Simulation summary

TiSi$_2$ (titanium disilicide) (Fddd, No. 70), unsupported 1.24-nm-thick nanosheet with (111) faces, made, a < b < c setting, 20 atomic planes, Si-terminated top and bottom, as-cut spacing of 0.28 Å to the next Si plane, 300 K, I ∥ [1$\bar{1}$0] / r2SCAN meta-GGA (remark: not checked against measurements; partly reconstructed from the ideal cut) / ballistic-limit G/W: 7.37 G₀/nm / G$_{ballistic}$/A: 0.460 ×10¹⁵ S/m² / ballistic conductance per unit area relative to bulk: 0.740 / σ/σ$_{bulk}$ (same constant τ): 0.395
Ru(0001), with a quarter layer of O in hcp hollows (2×2), C atom (in C5H5; bonded to H and 2 C, and to Ru of the surface; C-C 1.43 to 1.47 Å, C-surface Ru 2.24 Å; one of 3 alike) of the adsorbed product of the step RuCp2 → Ru(C5H5)* + C5H5*, coverage 0.99 per nm² / PBEsol ΔSCF on r2SCAN+rVV10 geometries (remark: its lab check passed, but had no case like this; the product may have lower forms) / BE(C 1s) relative to the Fermi edge with single-line experimental calibration: 284.09 eV
gaseous LaCl2(NHMe)⁻, doublet, anion of: dichloro(methylamido)lanthanum / ωB97X-D3(BJ) / zero-point vibrational energy: 1.465 eV
(3 NH$_2$ + 1 NH$_3$) per 4 top Al atoms on AlN(0001), reaction Ru(tmm)(CO)3 → Ru(tmm)(CO)2* + CO (Ru(tmm)(CO)3 = tricarbonyl(trimethylenemethane)ruthenium), in-plane cell area 1.00 nm², pressure of the gas 10 Pa / transition-state theory on rev-vdW-DF2//r2SCAN+rVV10 (remark: this method missed its lab check on sticking probabilities; the polar slab has an unscreened field; the saddle may be that of another motion) / Arrhenius activation energy at 250 °C, relative to the adsorbed state: 1.74 eV / lg(k/s⁻¹) for the reaction starting from the adsorbed state, 250 °C: -3.5 / log10 of the back-reaction rate constant in s⁻¹ at 250 °C: 5.8 / log10 of the reaction probability at 250 °C: -17.3
thermal ALD of IrSi on Si-terminated IrSi(011) (axes b < a < c) from IrH(PF3)4, then SiH2I2, doses: 10 Pa for 2 s then 100 Pa for 10 s, with 5 s purges / a mean-field microkinetic model on r2SCAN+rVV10//rev-vdW-DF2 (worse than guessing on published processes) (remark: this model missed its lab check; growth from the precursor alone may be false; saturation is unsure, as dense layers rebuild the surface; no growth of IrSi, with solid SiP favoured; that may be false, as this functional puts deposition too far uphill; not yet steady) / net Ir atom uptake per ALD cycle at 400 °C: 0.0092 atoms/nm² / net Si atom uptake per ALD cycle at 400 °C: 0.015 atoms/nm²
the reaction cyclo[C(CH)CHCHCHCH]* + O* → cyclo[C(C)CHCHCHCH]* + OH* on Rh(211) / rev-vdW-DF2 (remark: not checked against measurements) / energy of reaction with all species adsorbed separately: -0.53 eV
solid Cu(C15H21N2)2 (C15H21N2 has SMILES CN=C(C=C(C)[N-]CC(C)C)c1ccccc1), crystalline molecular solid, C2/c symmetry, primitive-cell Z = 2 / PBE0-D4//rev-vdW-DF2 (remark: the same calculation in rev-vdW-DF2 missed its lab check on differences between like compounds; melting and decomposition are ignored; this method overstates metal-organics' vapor pressures, on average over tenfold) / log10 vapour pressure (Pa) at 25 °C: -4.8 / log10 vapour pressure (Pa) at 150 °C: 2.9 / log10 vapour pressure (Pa) at 200 °C: 4.9 / log10 vapour pressure (Pa) at 250 °C: 6.4 / equilibrium sublimation temperature at p = 1 Torr: 405 K
Ir_3 cluster adsorbed on Ir(111), unreacted with the surface / r2SCAN+rVV10 (remark: this method missed its lab check) / energy of the heaped or upright form less the flat-lying form: 1.42 eV
HfC (hafnium monocarbide) (Fm$\bar{3}$m, No. 225), diffusion of interstitial H, at the highest-energy saddle point for 3D diffusion, H coordinated by 4 C and 4 Hf / r2SCAN meta-GGA (remark: rough, from a coarse k-mesh) / relaxation volume ΔV$_{rel}$: 1.5 Å^3
Mo (molybdenum) (Im$\bar{3}$m, No. 229), Si_Mo at the 71° mixed 1/2⟨111⟩ dislocation, dislocation with b = 1/2⟨111⟩ lying along ⟨111⟩ in the (110) slip plane, defect–image distance 8.1 Å along the line / r2SCAN on PBEsol geometries (remark: this method missed its lab check in other metals) / binding energy to the dislocation (positive = attractive): 1.11 eV
amorphous phase of In-Ga-Zn-O with 2:3:1 cation stoichiometry, O atom (bonded to 2 In and 1 Ga; 3.54 Å from the defect) at interstitial H (charge -1; as a hydroxyl; nearest metals Ga at 2.5 Å, Ga at 2.7 Å, In at 2.8 Å, In at 3.0 Å and Ga at 3.2 Å) / r2SCAN meta-GGA (remark: such values missed their lab check; a learned potential made the glass; it may ionize in a larger cell; metals trap two of the electrons, and in HSE06 such forms are almost never as stable as charge +1) / oxygen-17 quadrupolar coupling C_Q: 5.42 MHz / asymmetry parameter η of the electric field gradient tensor: 0.24
amorphous Ta$_2$O$_5$ surface with an OH density of 4.7 nm⁻², tricarbonyl(trimethylenemethane)ruthenium adsorbed on a full inhibitor layer of bis(dimethylamino)dimethylsilane (bound by SiMe2(NMe2)2 + H* → SiC4H12N* + C2H7N; 3.1 per nm²), in-plane cell area 1.27 nm², pressure of the gas 10 Pa / transition-state theory on HSE06-D3(BJ)//r2SCAN+rVV10 (remark: not checked against measurements; one patch of a glass that a learned potential made; the slab has a lower form; with estimated vibrations) / log₁₀ of the equilibrium fractional surface coverage of the undissociated molecule at 250 °C, reactions excluded: -10.2
Si substituting for Mo at the coincidence interface of tetragonal MoSi2(110) with N-terminated WC-type TaN(0001), one antisite atom per 0.71 nm², matched at 4:9 surface cells, rotated by 0.1°, TaN strained by 2.8% and 2.5% / RPBE (remark: not checked against measurements; an idealized interface, with no sites tried inside the TaN) / ΔE$_{seg}$ for the lowest-energy segregation site, bulk MoSi$_2$ substitutional reference (negative = attractive): -4.72 eV
adsorbed Al(CH$_3$CH(CH$_2$)CH$_3$)2 on the aluminum-terminated (100) surface of RuAl / rev-vdW-DF2 (remark: this method missed its lab check) / formation energy, ΔE$_{form}$, using solid Al, CH$_4$ gas and H$_2$ gas as references: 4.38 eV
amorphous phase of In-Ga-Zn-O with 5:1:6 cation stoichiometry, O atom (bonded to 2 In and 2 Zn; 3.63 Å from the defect) (the lower in coupling of 2 such) at an O vacancy (charge 0; the missing O was bonded to 2 In and 2 Zn; nearest metals Zn at 1.7 Å, In at 1.8 Å, In at 2.0 Å, Zn at 2.4 Å and Zn at 3.1 Å) / LAK on r2SCAN geometries (remark: such values missed their lab check; a learned potential made the glass; the sign means little, as η is near 1) / oxygen-17 quadrupolar coupling C_Q: 1.97 MHz
Pd$_2$Ga (Pnma, No. 62), relaxed using the r2SCAN functional, b the shortest axis and c the longest / r2SCAN with spin–orbit coupling + Boltzmann transport with a constant mean free path (remark: not checked against measurements) / relative resistivity change in a transverse magnetic field (orbital effect, averaged over three axes, B times mean free path of 100 T nm): 2.6 % / relative resistivity change in a transverse magnetic field (orbital effect, averaged over three axes, B times mean free path of 1000 T nm): 59 % / orbital Δρ$_∥$/ρ$_0$ averaged over three axes at Bℓ = 100 T·nm: 1.0 % / orbital Δρ$_∥$/ρ$_0$ averaged over three axes at Bℓ = 1000 T·nm: 19 %
vanadium substitutional V_Pt in free-standing ML 1T-PtSe$_2$ / dielectric-dependent range-separated hybrid r2SCAN / favoured charge state q for E$_F$ in the middle of the gap: 0.00 e / maximum stable charge state: 1 e / minimum stable defect charge q$_{min}$: -1 e
reaction Cu(dmap)2* → Cu(CH3N(CH3)CH2C(CH3)O)(dmap)* + H* on Al-terminated θ-CuAl2(001) precovered with 15.9 Al per nm², 1.83 nm² cell, dmap: 1-dimethylamino-2-propoxide / harmonic transition-state theory on optB88-vdW//rev-vdW-DF2 (remark: the same calculation in rev-vdW-DF2 missed its lab check on clean surfaces' barriers; may be too fast, as any rise to the separated fragments isn't counted) / log10 of the probability of reaction per surface impingement from the gas at 300 °C: 0.0
gas-phase ion-pair formation e⁻ + In(MeCp)Me → InMe⁺ + MeCp⁻ + e⁻ / r2SCAN-D4//ωB97X-D3(BJ) (remark: not checked against measurements) / thermochemical threshold at 0 K: 6.93 eV
SiH2(NEt2)2 adsorbed on α-cristobalite SiO2(101) with 4.9 Si-CH3 per nm², associative (non-dissociative) adsorption at 0.61 nm⁻² / r2SCAN+rVV10 / shortest nonbonded N···H distance between adsorbate N and surface H: 2.51 angstrom
an isolated pair of neutral Br and Mo atoms, lowest electronic state found, relative to the separate atoms / scalar-relativistic LDA (remark: not checked against measurements) / V(r = 0.7 Å): 696.4 eV / V(r = 0.8 Å): 432.8 eV / V(r = 0.9 Å): 276.7 eV / V(r = 1 Å): 178.0 eV / V(r = 1.1 Å): 114.5 eV / V(r = 1.2 Å): 73.73 eV
gaseous MgMe2, name: dimethylmagnesium / ωB97M-V//ωB97X-D3(BJ) / E(cation, optimized) − E(cation, neutral geometry): -0.37 eV
SbH$_2$ + I⁻ channel of DEA to gaseous SbH$_2$I / r2SCAN-D4//ωB97X-D3(BJ) (remark: not checked against measurements) / thermochemical threshold at 0 K: -0.92 eV
SiHBr$_3$* dissociation to SiBr$_3$* + H* over Si-terminated TiSi(210) (lattice constants b < c < a) / optB88-vdW//rev-vdW-DF2 (remark: the same calculation in rev-vdW-DF2 missed its lab check; it probably has a faster way to split) / barrier height from the adsorbed reactant to the transition state: 0.01 eV / transition-state level on the energy profile, with the gas-phase reactant as zero: -1.74 eV
wurtzite GaN with Sc on 16.7% of the cation sites, (0001) film at 0% biaxial strain, one quasi-random Ga40Sc8N48 cell, single domain / DFT (PBEsol) (remark: not checked against measurements) / stiffness coefficient C11: 301 GPa / stiffness coefficient C12: 133 GPa / stiffness coefficient C13: 110 GPa / stiffness coefficient C33: 294 GPa / stiffness coefficient C44: 79 GPa
Ta(NH$_3$)F$_5$_ads → Ta(NH$_2$)(HF)F$_4$_ads on TaN(10$\bar{1}$1) (ε phase, N surface termination) / r2SCAN+rVV10//rev-vdW-DF2 (remark: the same calculation in rev-vdW-DF2 missed its lab check; the barrier may be far too high, as the path may not begin at the reactant's lowest pose; only an estimate, as no saddle converged) / barrier height from the adsorbed reactant to the transition state: 2.68 eV
amorphous Si$_3$N$_4$ with F and NH surface densities of 4.3 and 4.3 nm⁻², respectively, reaction N-H* + MoCl5 → N-MoCl4* + HCl, surface cell area 1.16 nm² / r2SCAN+rVV10 (remark: its edge-sharing tetrahedra may be unusually reactive; one patch of a glass that a learned potential made; the slab has a lower form) / d_Mo-N (new bond, product state): 1.88 angstrom
Ga-doped anatase TiO$_2$ with 2 Ga substituting for Ti and 1 oxygen vacancy per 8 formula units, minimum-energy configuration among those examined, no residual stress, sp. gr. C2/m / r2SCAN+rVV10 (remark: not checked against measurements; the anatase cell is probably only metastable) / shortest cell length: 3.590 angstrom / median of the lattice constants a, b and c: 3.835 angstrom / lattice constant along the longest crystallographic axis: 10.115 angstrom / formula unit volume V$_{fu}$: 34.65 Å^3 / maximum atomic offset with respect to the ideal structure: 1.24 angstrom
rhombohedral antimony tritelluride, Ti interstitial (Ti$_\text{i}$) / r2SCAN+rVV10 with HSE06 band edges (remark: an unsure finite-size correction; a lower state may be missing; spin-orbit coupling matters here, and is left out; less sure for a partly filled d or f shell; a charge may not be stable; this method missed its lab check) / (3+/2+) level relative to the valence band maximum: 0.10 eV / (3+/2+) level's depth below the conduction band minimum: 0.33 eV
(2×1) reconstruction of clean Si(001), band of the Si-H stretch of SiH3 bonded to Sn (one mode per cell) at the reacting site after the step SiH4(g) → SiH3* + H* (at the two atoms of one dimer (bare Si and bare Sn)), 2.4 nm² surface cell / rev-vdW-DF2 (remark: not checked against measurements; the product may have lower forms) / surface-normal component of the infrared intensity per cell: 30 km/mol
clean Cu(111) surface, F atom (bonded to C; F-C 1.35 Å; one of 2 alike) of intact adsorbed hexafluorobutadiene, adsorbed at a surface density of 1.14 × 10¹⁴ per cm² / r2SCAN ΔSCF on r2SCAN+rVV10 geometries (remark: its lab check passed, but had no case like this) / BE(F 1s) relative to the Fermi edge with single-line experimental calibration: 686.64 eV
amorphous InGaZnO$_4$ generated with a cooling rate of 3 K/ps, O atom (bonded to 1 Ga and 3 Zn at 1.90 to 2.07 Å), non-defective cell, melt-quench realization 2 / r2SCAN with semicore states (remark: such values missed their lab check; a learned potential made the glass) / oxygen-17 quadrupolar coupling C_Q: 3.21 MHz